First-principles data

MgO [P4_2/mnm] by r2SCAN => ΔE(VB1–VB2) 0.00 eV
Ag7Zn5In [Imm2] by r2SCAN => silver 4d occupation number per atom 9.9, centroid of the occupied Ag 4d PDOS (E_F = 0) -5.10 eV, zinc 3d occupation number per atom 10, centroid of the occupied Zn 3d PDOS (E_F = 0) -7.83 eV, indium 5s occupation number per atom 1.6, centroid of the occupied In 5s PDOS (E_F = 0) -5.06 eV
La3NTeSe [P2_1/m] by r2SCAN+rVV10 => 5d-projected local density of states at the Fermi level per eV per lanthanum atom 0.46, 4f-projected local density of states at the Fermi level per eV per lanthanum atom 0.057, 2p-projected local density of states at the Fermi level per eV per nitrogen atom 0.043, 5s-projected local density of states at the Fermi level per eV per tellurium atom 0.004, 5p-projected local density of states at the Fermi level per eV per tellurium atom 0.044, 4p-projected local density of states at the Fermi level per eV per selenium atom 0.037
Pt3RuLa2As4 [P-4m2] by r2SCAN => lanthanum 5d occupation number per atom 2.2, centroid of the occupied La 5d PDOS (E_F = 0) -3.04 eV, lanthanum 4f occupation number per atom 0.2, centroid of the occupied La 4f PDOS (E_F = 0) -2.03 eV, ruthenium 4d occupation number per atom 7.3, centroid of the occupied Ru 4d PDOS (E_F = 0) -2.21 eV
MoTa3Ca3N8 [R-3m] by r2SCAN => worst-axis ρ_0λ 64.2 ×10⁻¹⁶ Ω m²
Y6SiAs2Te3 [C2/m] by r2SCAN+rVV10 (remark: metallic, and in good metals electrons carry most of the heat) => B/G 1.55, longitudinal acoustic velocity 4.89 km/s, shear wave velocity 2.88 km/s, mean sound velocity v_m 3.19 km/s, Debye temperature T_D 318 K, amorphous limit of the lattice thermal conductivity 0.66 W m-1 K-1
PdCs2I3Br [Amm2] by r2SCAN+rVV10 => electron DOS effective mass 1.3 m0, effective density of states in the conduction band at 300 K 3.9e+19 cm^-3, energy separation to the next conduction band 3.48 eV, hole mass 1.4 m0, m_dh* 2.1 m0, valence band effective density of states N_v at 300 K 7.8e+19 cm^-3
orthorhombic NiTa2Se5 by r2SCAN+rVV10 => mean Bader effective charge Q_B of Ni 0.06 e, mean Bader effective charge Q_B of Ta 1.81 e, mean Bader effective charge Q_B of Se -0.73 e
RhCuSr2O6 [I4/m] by r2SCAN => worst-axis ρ_0λ 51.0 ×10⁻¹⁶ Ω m², transport spin polarization -100 %
BiCaTeO6 [P-31c] by r2SCAN => average Bader volume per Ca atom 12.7 Å³, average Bader volume per Bi atom 16.0 Å³, average Bader volume per Te atom 8.6 Å³, average Bader volume per O atom 15.3 Å³
SnIrSr2N [P4/mmm] by r2SCAN => abs. cross section per particle volume (small sphere in water, 400–700 nm) 30 μm²/μm³, abs. cross section per particle volume (small sphere in water, 700–1350 nm) 6.8 μm²/μm³
CsLiCuP [R3m] by HSE06 => computed energy gap 0.2 eV
Pb13Rh4Pr3 [Pm-3n] by r2SCAN => average Bader volume per Pr atom 23.1 Å³, average Bader volume per Rh atom 20.9 Å³, average Bader volume per Pb atom 27.7 Å³
Ga4PtRhY2 [Amm2] by r2SCAN => plasma frequency 4.40 eV, √⟨v_F²⟩ 5.22 ×10⁵ m/s, product of resistivity and mean free path 14.3 ×10⁻¹⁶ Ω m², smallest principal plasma frequency 3.66 eV, largest principal plasma frequency 5.11 eV, product of bulk resistivity and mean free path (ρ_0λ) along the optimal axis 10.7 ×10⁻¹⁶ Ω m²
CuNi9Si2 [P4/mmm] by r2SCAN => μ_0M 0.27 T, P(E_F) -63 %
Rh12CoMn3 [P4/mmm] by r2SCAN => formation enthalpy -0.2 eV/atom
AuPtSr2N [P4/mmm] by r2SCAN => 450 nm reflectance 36 %, 550 nm reflectance 38 %, 633 nm reflectance 42 %, 650 nm reflectance 42 %
Sn2AuTi8 [C2/m] by r2SCAN => DOS at E_F 0.70 per eV per atom
Ca12Zn6Al [Im-3] by r2SCAN => modulus of rigidity 15.7 GPa, Young modulus 39.7 GPa, Poisson's ratio 0.26, ρ_calc 2.63 g/cm^3, bulk modulus (K) 27.7 GPa, elastic anisotropy index Aᵁ 0.01
PdTlCsF6 [Imma] by r2SCAN => N(E_F) with SOC 0.18 per eV per atom
Ba2NiSbN [P4/mmm] by r2SCAN+rVV10 => N(E_F) with SOC 0.33 per eV per atom
CsAs4O6I [P6/mmm] by r2SCAN+rVV10 shifted to the HSE06 gap => absorption threshold for vertical transitions at α = 1 μm⁻¹ 4.28 eV, computed absorption onset relative to the band gap 0.67 eV, absorption threshold for vertical transitions at α = 10 μm⁻¹ 4.37 eV, direct-transition absorption coefficient α(589 nm) 0.00 per μm, ideal solar cell efficiency for a 0.5 μm thick absorber with direct absorption only 0.0 %
Sc2Rh5Ir [Pbam] by r2SCAN => abs. cross section per particle volume (small sphere in water, 400–700 nm) 15 μm²/μm³, abs. cross section per particle volume (small sphere in water, 700–1350 nm) 2.0 μm²/μm³
RhTiSr [P4/nmm] by r2SCAN => bare Drude plasma energy 2.59 eV, minimum Drude plasma frequency over polarization directions 1.38 eV, energy of the lowest plasmon mode 10.61 eV, fraction of incident sunlight absorbed by an opaque specimen 51 %, visible light transmission (VLT) through a 10 nm film 32 %, width of the hyperbolic frequency range 0.04 eV